First-principles data

| Crystal | Space group | experimental value | Theory | Result |
|---|---|---|---|---|
| FeSe | P2/c | FeSe (P4/nmm): cohesive energy = 707 kJ/mol (heats of formation), density = 6.7 g/cm³ (300 K) | r2SCAN+rVV10 | energy above the convex hull 27 meV/atom; cohesive energy 4.17 eV/atom; crystallographic density Dx 5.32 g/cm3 |
| V3C2As | P63/mmc | - | DFT-r2SCAN | minimum V–C interatomic distance 2.02 Å; minimum V–As interatomic distance 2.55 Å |
| Sr2GaAlTe5 | Cmc21 | - | r2SCAN+rVV10 | valence-band separation Ev1 − Ev2 0.01 eV |
| Ti4ZnGa3 | Fmmm | - | DFT-r2SCAN | product of resistivity and electron mean free path along the least favourable axis 15.9 ×10⁻¹⁶ Ω m² |
| C7H8BrCuNO | P-1 | - | r2SCAN+rVV10 | energy above the convex hull 221 meV/atom; cohesive energy 4.69 eV/atom; crystallographic density Dx 2.28 g/cm3 |
| K2MnCr2S6 | C2/m | - | r2SCAN shifted to the HSE06 gap | refractive index in the long-wavelength limit 2.80; ε∞ 7.84; RI at 589 nm 2.99; birefringence in the long-wavelength limit 0.493; birefringence at 589 nm 1.099; direct absorption onset at α = 1 μm⁻¹ 1.43 eV |
| TiCuAuGa | F-43m | - | DFT-r2SCAN | atomic volume 15.0 Å³ per atom |
| ZrNi5Al4 | P4/mmm | - | DFT-r2SCAN | atomic volume 12.6 Å³ per atom |
| Ba3TeS2 | Immm | - | r2SCAN+rVV10 | valence-band separation Ev1 − Ev2 0.07 eV |
| KIn2F7 | Immm | - | r2SCAN shifted to the HSE06 gap | refractive index in the long-wavelength limit 1.47; ε∞ 2.16; RI at 589 nm 1.48; birefringence in the long-wavelength limit 0.011; birefringence at 589 nm 0.013; V-number 78 |
| Sr2Au | Pnma | - | DFT-r2SCAN | Sr 4d projected DOS at the Fermi level (states/eV per Sr atom) 0.83; Au 5d projected DOS at the Fermi level (states/eV per Au atom) 0.041 |
| Mg4In2Bi | I-42d | - | DFT-r2SCAN | atomic volume 25.1 Å³ per atom |
| Cu2InF8 | C2/m | - | DFT-r2SCAN | mean net atomic charge of Cu from Bader analysis 1.63 e; mean net atomic charge of In from Bader analysis 2.24 e; mean net atomic charge of F from Bader analysis -0.69 e |
| C12H12O3S | P-1 | - | r2SCAN+rVV10 | hole eff. mass (11° from bc-plane normal) 3.6 mₑ; hole mass along an axis tilted 3° from [01−1] 11 mₑ; hole mass along an axis tilted 16° from [011] 18 mₑ |
| Lu2TiO5 | C2/c | - | DFT-r2SCAN | ΔEf -3.63 eV/atom |
| CsRbV2Br8 | R-3 | - | r2SCAN+U+rVV10 | minimum V–Br interatomic distance 2.38 Å; minimum Rb–Br interatomic distance 3.44 Å; minimum Cs–Br interatomic distance 3.72 Å |
| Ca2LaMoO6 | P21/c | - | DFT-HSE06 | calculated Eg (direct) 1.64 eV |
| Ag3PuCl6 | R-3 | - | r2SCAN+rVV10 | net magnetization 0.50 μ_B/atom |
| ZnCr2Te4 | Fd-3m | - | r2SCAN+SOC | mL(Cr) with spins along the a direction 0.018 μ_B; mL(Te) with spins along the a direction 0.008 μ_B |
| Mn2Ir9Zn | P4/mmm | - | DFT-r2SCAN | minimum Mn–Ir interatomic distance 2.66 Å; closest Ir–Ir contact distance 2.69 Å; minimum Ir–Zn interatomic distance 2.71 Å |
| LiSrNiF6 | P-31c | - | r2SCAN+U | energy offset ΔE to the next same-spin valence band 0.00 eV |
| NaAuGe | Imm2 | - | DFT-r2SCAN | ε2 at 3 eV excluding the intraband (Drude) term 12; ε2 at 5 eV excluding the intraband (Drude) term 5.2 |
| NaReO4 | I41/a | - | DFT-r2SCAN | bandgap (r2SCAN, SOC not included) 4.07 eV |
| (H3O)ClO4 | P21/c | (H3O)ClO4 (orthorhombic, Pnma): formation enthalpy = -91.35 kcal/mol (298 K) | r2SCAN+rVV10 | ΔEf -0.52 eV/atom |